DFT results

compound	space group	system	theory	remark	result
gaseous Sn(MeCp)2⁺	-	doublet, rearranged, cation of: bis(methylcyclopentadienyl)tin	ωB97X-D3(BJ)	-	zero-point energy correction 6.039 eV
boron-doped amorphous silica (4 B per 15 Si, Si30B8O72 supercell)	-	reaction B-O + HCl → B-Cl + H-O of one molecule with one B-O bond, at one 1.36 Å bond picked as typical, with the attacked B bonded to 3 O, and the leaving O to 1 B and 1 Si at an angle of 143° to the bond, before the molecule comes	r2SCAN+rVV10	the glass is a bond-switching model	Bader effective charge of the B being attacked 2.43 e; AIM charge on the departing oxygen atom -1.63 e
reaction Mo(CH2CHCH2)Cp(CO)2* → Mo(CH2CHCH2)Cp(CO)* + CO* on Mo(321) precovered with 6.6 CO per nm²	-	lateral cell area: 1.67 nm²	harmonic transition-state theory on rev-vdW-DF2	this method missed its lab check on clean surfaces' barriers; the saddle has no imaginary mode on a rigid slab; any barrier to entering the layer is left out; the saddle is mainly another motion than the bond's breaking; may be too fast, as any rise to the separated fragments isn't counted	log₁₀ of the reaction probability per gas-surface collision at 300 °C, without blocking by the layer 0.0
rutile tin dioxide	P4_2/mnm, No. 136	scandium replacing tin (Sc(Sn)), charge 0, spin 1/2, about Cs symmetry, nucleus: O with 2 Sn at 2.16 to 2.18 Å and 1 Sc at 2.26 Å, with the most spin	PBEsol on HSE06 geometries	-	a_iso(¹⁷O) -15.7 MHz; electron–nuclear dipolar coupling constant T for ¹⁷O (A∥ = A_iso + 2T) -60.5 MHz; electric quadrupole interaction constant eQV_zz/h of O-17 -3.17 MHz; spin density integrated over the atom's Voronoi cell 0.425 electrons
(000-1) face of 4H-SiC with one H on each top C atom, after adsorbing 6.1 HF units per nm²	-	reaction HF(g) → HF(surface, split or whole), A = 0.98 nm² per surface cell	r2SCAN+rVV10	this method missed its lab check on metals; a rebuilt layer, which a real surface needn't reach; on the hexagonally stacked one of this polytype's two terraces	average ΔE of reaction over the coverage range from zero to the present coverage -1.31 eV; average reaction energy from 4.1 per nm² to this coverage -1.45 eV
hydroxylated monoclinic HfO2(-111) slab carrying 2.3 terminal OH groups, 2.3 bridging OH groups and 2.3 H2O molecules per square nanometer of surface	-	surface Hf atom (bonded to 6 O, and to N of the adsorbate; 1.9 Å below the adsorbate-free surface's top heavy atom) beside the adsorbed product of the step O-H* + Sn(NMe2)4 → O-Sn(NMe2)3* + HNMe2, θ = 0.76 nm⁻²	r2SCAN+rVV10	the product may have lower forms	shortest Hf–O bond length 2.05 Å; longest Hf–O bond 2.21 Å; Hf–N bond length to the adsorbate 2.43 Å
purple plague	Fm-3m, No. 225	V in solid solution, chemical-potential range limited by precipitation of the pure elements or by vacancies forming spontaneously, without other compounds as competing phases	optB86b-vdW on r2SCAN geometries	the same calculation in r2SCAN missed its lab check	Q (V_Al mechanism, equilibrium, Au-rich, from the most stable site) 1.94 eV; equilibrium activation energy for diffusion by the Al vacancy mechanism, relative to its most stable site (Al-rich limit) 2.60 eV
Al(CH3)3(ads) on (Al,Ir)-terminated IrAl(110) with Cl preadsorbed at 7.8 nm⁻²	-	lateral cell area: 1.02 nm²	optB88-vdW//rev-vdW-DF2	the same calculation in rev-vdW-DF2 missed its lab check on clean surfaces; the layer rearranges into a higher form than its reference, and a lower one may exist; it may split as it lands	adsorbate binding energy (negative = attractive) -0.99 eV
the reaction SiH2Cl2* → SiHCl2* + H* on Si-terminated NiSi2(111) precovered with 8.7 Cl per nm²	-	1.15 nm² cell	harmonic transition-state theory on RPBE//rev-vdW-DF2	the surface itself rearranges; the reactant is unbound in this method, so this means little	log10(k_f/s⁻¹) at 200 °C -17.9; log10(k_f/s⁻¹) at 300 °C -12.7; log10(k_f/s⁻¹) at 400 °C -9.1
HfZrO4	Pc	W on Hf's site, polar orthorhombic phase, Hf and Zr in alternate (001) planes, charge -2, spin 1, about C1 symmetry, nucleus: Hf with 7 O at 2.06 to 2.24 Å, 3.29 Å from the atom with the most spin	DFT-HSE06	this charge is never the stable one	spin density integrated over the atom's Voronoi cell 0.020 electrons; N_d↑ − N_d↓ in the atom's PAW sphere 0.016 electrons
SiI3OCH(CH2N(CH3)2)(CH3) on the Ni/Si-terminated (010) surface of NiSi (axes b < a < c)	-	-	rev-vdW-DF2	the surface itself rearranges	zero-point energy change on adsorption (ΔZPE) 0.04 eV; adsorbate net charge from Bader charge analysis -0.07 e; work function change upon adsorption at one adsorbate per 1.73 nm² -0.86 eV; wavenumber of the stiffest harmonic adsorbate mode 3032 cm^-1
zinc blende ZnS	F-43m, No. 216	interstitial titanium (Ti(i))	DFT-r2SCAN	the spin is unsure; a lower state may be missing	unpaired electron number in the q = +4 state 0.0; unpaired electron number in the q = +3 state 1; unpaired electron number in the q = +2 state 2; unpaired electron number in the q = +1 state 3; Ti site-projected magnetic moment inside the PAW augmentation sphere, defect charge +3 0.83 Bohr magnetons; Ti site-projected magnetic moment inside the PAW augmentation sphere, defect charge +2 1.51 Bohr magnetons